trigonal SrScAu<sub>2</sub>Ga<sub>2</sub> (P-3m1, no. 164) by PET-OMAD-S (machine-learned potential) (remark: without LO-TO splitting) → highest-frequency Γ mode without LO–TO splitting 213 cm^-1
hexagonal Ni<sub>2</sub>Ir (P-6m2, no. 187) by HISS (remark: doubtful: the cell isn't fully relaxed; without LO-TO splitting) → highest-frequency Γ mode without LO–TO splitting 405 cm^-1
ScAl2N3 (Imm2) by PBEsol (remark: without LO-TO splitting) → highest-frequency Γ mode without LO–TO splitting 677 cm^-1
Zr7Au (P4/mmm) by PBEsol (remark: without LO-TO splitting) → highest-frequency Γ mode without LO–TO splitting 189 cm^-1